Calculated properties

According to rev-vdW-DF2, SiFI2 on the Ni/Si-terminated NiSi(010) surface (b < a < c setting) has a smallest bond length between Si of the adsorbate and Ni of the surface of 2.17 Å, a smallest bond length between I of the adsorbate and Si of the surface of 2.71 Å, an intra-adsorbate F–Si bond length of 1.61 Å and a longest silicon-iodine bond length in the adsorbate of 2.80 Å.